We ran HISS on the (100) surface of Be2Zn3SSe4 (I-4m2) (5.7 Å film) (remark: doubtful: it includes the strain energy of another functional's geometry) and found that its surface energy γ is 0.48 J/m2.

When the (0 1 0) face of monoclinic Sc₄N₂Se₃ (No. 12) (film thickness 5.5 Å) is calculated with GGA-PBEsol, the surface energy γ is 1.24 J/m2.

When the (101̄0) face of trigonal AlGeO₃ (No. 162) (film thickness 16.8 Å) is calculated with r²SCAN, the surface energy γ is 1.47 J/m2.

We ran DFT-LDA on the (0 1 0) face of monoclinic ScBiSe₃ (No. 11) (film thickness 7.9 Å) (remark: doubtful: it includes the strain energy of another functional's geometry) and found that its surface energy γ is 0.64 J/m2.

When the (1 0 0) face of tetragonal CaIrSn (No. 129) (film thickness 11.0 Å) is calculated with WC (remark: doubtful: it includes the strain energy of another functional's geometry), the surface energy γ is 0.97 J/m2.

We ran PET-OMat-S (machine-learned potential) on the (0 0 1) face of monoclinic In₃Se₂S₂ (No. 12) (film thickness 13.3 Å) and found that its surface energy γ is 0.16 J/m2.

We ran DFT-LDA on the (1 1 0) face of tetragonal LaCoPdP₂ (No. 129) (film thickness 4.1 Å) (remark: doubtful: it includes the strain energy of another functional's geometry) and found that its surface energy γ is 1.42 J/m2.

When the (0 1 0) face of monoclinic AgCuO₂ (No. 14) (film thickness 9.8 Å) is calculated with PET-OMat-S (machine-learned potential), the surface energy γ is 0.88 J/m2.

When the (001) surface of TiW2 (I4/mmm) (19.0 Å film) is calculated with EAM (force field), the surface energy γ is 3.38 J/m2.

We ran HSE on the (0 1 0) face of monoclinic Zr₂Ti₃Ge₄ (No. 14) (film thickness 10.3 Å) (remark: doubtful: it includes the strain energy of another functional's geometry) and found that its surface energy γ is 2.23 J/m2.

We ran PET-MAD-S 1.6 (machine-learned potential) on the (0 1 0) face of monoclinic LiSbS (No. 11) (film thickness 15.2 Å) (remark: doubtful: the cells may differ in a second way, such as a distortion that only some of them made, so their differences needn't come from the stated change) and found that its surface energy γ is 0.40 J/m2.

We ran r²SCAN on the (010) surface of Y4N2Te3 (C2/m) (4.0 Å film) and found that its surface energy γ is 0.64 J/m2.

When the (110) surface of Y5CuTe4 (I4/m) (20.1 Å film) is calculated with r²SCAN+SOC (remark: doubtful: it includes the strain energy of another functional's geometry), the surface energy γ is 0.57 J/m2.

When the (1 0 0) face of CaCl2-type platinum dioxide (film thickness 13.4 Å) is calculated with GGA-PBEsol, the surface energy γ is 1.73 J/m2.

We ran DFT-LDA on the (112̄0) face of rhombohedral Ir₃Co₄ (No. 166) (film thickness 5.2 Å) (remark: doubtful: it includes the strain energy of another functional's geometry) and found that its surface energy γ is 3.50 J/m2.

We ran r²SCAN+SOC on the (101̄0) face of hexagonal Mg₃Y₃PtSi₂ (No. 189) (film thickness 6.2 Å) and found that its surface energy γ is 1.38 J/m2.

We ran HSE on the (112̄0) face of hexagonal ordered Hf₀.₅Zr₀.₅Sb₀.₅As₀.₅ (No. 187) (film thickness 9.7 Å) (remark: doubtful: it includes the strain energy of another functional's geometry) and found that its surface energy γ is 1.51 J/m2.

We ran PET-OMat-S (machine-learned potential) on the (0 0 1) face of orthorhombic BaInAs (No. 62) (film thickness 9.5 Å) and found that its surface energy γ is 0.39 J/m2.

We ran GGA-PBEsol on the (1 1 0) face of tetragonal Fe₂IrAl₃ (No. 123) (film thickness 4.1 Å) and found that its surface energy γ is 2.14 J/m2.

We ran HISS on the (0 0 1) face of orthorhombic GdPd₂Si (No. 62) (film thickness 8.3 Å) (remark: doubtful: it includes the strain energy of another functional's geometry) and found that its surface energy γ is 1.56 J/m2.

We ran r²SCAN on the (112̄0) face of rhombohedral ordered YTe₀.₅S₀.₅ (No. 160) (film thickness 7.9 Å) and found that its surface energy γ is 1.01 J/m2.

We ran DFT-LDA on the (112̄0) face of hexagonal ordered Ba₀.₇₅Ca₀.₂₅ (No. 187) (film thickness 6.3 Å) (remark: doubtful: it includes the strain energy of another functional's geometry) and found that its surface energy γ is 0.44 J/m2.

We ran r²SCAN+SOC on the (0 1 0) face of monoclinic Ga₂BP₃ (No. 8) (film thickness 16.3 Å) (remark: doubtful: it includes the strain energy of another functional's geometry) and found that its surface energy γ is 0.91 J/m2.

We ran EAM (force field) on the (1 0 0) face of tetragonal AuCu₃ (No. 139) (film thickness 7.4 Å) and found that its surface energy γ is 1.43 J/m2.